Simulation summary

- substitutional Zr at the Al site of the Σ5 (310)[001] symmetric tilt grain boundary in CsCl-type NiAl, solute swapped for an Al atom 1.3 Å from the plane of the boundary, one per 0.78 nm² of boundary area: DFT-r2SCAN (remark: not checked against measurements) impurity segregation energy with respect to a substitutional lattice site in bulk NiAl (negative if bound) -0.10 eV